DFT results

When Rh6GeSi (P4/mmm) is calculated with DFT (PBE), the crystal density is 10.71 g/cm3, the average nearest-neighbor distance is 2.673 Å, the unit cell dimension a is 3.819 Å, the cell parameter along the c axis is 7.639 Å and the ⟨d⟩ from the Rh site to its 12 NNs is 2.701 Å.